At the r2SCAN+U level, PdNiO3 (R-3) (temperature: 600 K) shows a median free path (heat carriers) of 41 nm, a median speed (heat carriers) of 3.4 km/s and a median lifetime (heat carriers) of 9.9 ps. At the HSE06 with spin–orbit coupling level, electrons as charge carriers in InLaTe2 (Amm2) shows a Seebeck coefficient at 600 K (doping 1e+18 per cm³) of -374 μV/K, a Seebeck coefficient at 600 K (doping 1e+19 per cm³) of -321 μV/K, a Seebeck coefficient at 600 K (doping 1e+20 per cm³) of -149 μV/K and a Seebeck coefficient at 600 K (doping 1e+21 per cm³) of -62 μV/K. At the r2SCAN+U level, Ni2MgO3 (Immm) shows a volume of 9.2 Å³ per atom. According to r²SCAN, ZnMg2LaP3 (P6_3/mmc) has an electronic permittivity of 8.95, an ionic permittivity of 9.16, a refractive index of 2.99, a birefringence of 0.283, a reflectance below the gap of 0.249 and an electronic polarisability of 27.6 Å³ per formula unit. At the r2SCAN with spin–orbit coupling level, holes in HgC4N2H4Br2 (C2/m) shows a Seebeck coefficient at 300 K (doping 1e+18 per cm³) of 646 μV/K, a Seebeck coefficient at 300 K (doping 1e+19 per cm³) of 449 μV/K, a Seebeck coefficient at 300 K (doping 1e+20 per cm³) of 254 μV/K and a Seebeck coefficient at 300 K (doping 1e+21 per cm³) of 70 μV/K. According to r²SCAN, InNi2Hf2Sb (I-42d) has a largest shear thickness coupling k2 of 0.0 %, a largest clamped film e31f of 0.08 C/m² and a largest harvesting figure of 0.03 GPa. According to r2SCAN+rVV10, Nb3Te4 (P6_3/m) has a rms displacement at 298 K (Nb, c) of 0.084 Å, a rms displacement at 298 K (Nb, perpendicular to c) of 0.074 Å, a rms displacement at 298 K (Te, c) of 0.074 Å and a rms displacement at 298 K (Te, perpendicular to c) of 0.082 Å. According to r²SCAN, SnCaLi (P-6m2) has a plasma energy (a) of 2.6 eV and a plasma energy (c) of 2.4 eV.